- α-cristobalite SiO2(101) surface with 2.4 OSi(CH3)3 and 2.4 OH groups per nm², N atom (in a molecule with no bond to the surface; bonded to 2 C and Hf; one of 4 alike) of intact adsorbed Hf(NEt2)4, adsorbate coverage of 0.61 per nm²: r2SCAN ΔSCF on r2SCAN+rVV10 geometries (remark: not checked against measurements; one of several forms of this termination) core-level N 1s binding-energy shift (relative to N bonded to 2 C and Hf in gaseous Hf(NEt2)4) -0.74 eV, initial-state part of the N 1s shift (relative to N bonded to 2 C and Hf in gaseous Hf(NEt2)4) -0.13 eV, final-state (screening) part of the N 1s shift (relative to N bonded to 2 C and Hf in gaseous Hf(NEt2)4) -0.61 eV